| Compound | Space group | Theory | Result |
|---|---|---|---|
| S3 Se1 Sn1 Sr3 | R3m | HSE06 | computed band gap 1.69 eV |
| Br1 Cl1 Cr2 Se2 | Pmm2 | r²SCAN+rVV10 | density-of-states mass of the electrons 2.14 mₑ; electron mass in the lightest direction 0.21 mₑ; electron mass in the heaviest direction 12.38 mₑ; electrons' distance to the next band at their edge 0.21 eV; density-of-states mass of the holes 0.83 mₑ; hole mass in the lightest direction 0.22 mₑ |